Simulation summary

Formula, System, Theory, Remark, log₁₀ of the forward rate constant kf (s⁻¹) at 200 °C, log₁₀ of the forward rate constant kf (s⁻¹) at 300 °C, log₁₀ of the forward rate constant kf (s⁻¹) at 400 °C
the reaction MoO2F2* → MoOF2* + O* on Mo(110) precovered with 10.7 O per nm², 1.12 nm² cell, harmonic transition-state theory on optB88-vdW//rev-vdW-DF2, "the same calculation in rev-vdW-DF2 missed its lab check on clean surfaces' barriers; the layer rearranges into a higher form than its reference, and a lower one may exist; the layer has a lower arrangement that the search missed; the barrier may be far too high, as the path may not begin at the reactant's lowest pose", 3.2, 4.9, 6.0